DFT results

| Crystal | Symmetry | Theory | Result |
|---|---|---|---|
| r-BN | - | r²SCAN+rVV10 | in-plane electron effective mass m*<sub>ab</sub> 0.43 m_0; electron mass parallel to the c-axis 0.77 m_0 |
| C15H13FN2O | C2 | r²SCAN+rVV10 | m<sub>e</sub>* along b 1.7 m_0; effective mass of electrons at an angle of 24° to the normal of the ab plane 3.1 m_0; [10−1]-direction electron mass 20 m_0 |
| FrBiSe<sub>2</sub>O<sub>8</sub> | R-3 | DFT (r2SCAN) | in-plane electron effective mass m*<sub>ab</sub> 0.57 m_0; electron mass parallel to the c-axis 1.1 m_0 |
| Tl<sub>2</sub>RbBSe<sub>3</sub> | P2<sub>1</sub>/m | r²SCAN+rVV10 | m<sub>e</sub>* along b 0.27 m_0; m<sub>e</sub>* at 11° from [101] 1.0 m_0; m<sub>e</sub>* at 23° from [10−1] 1.8 m_0 |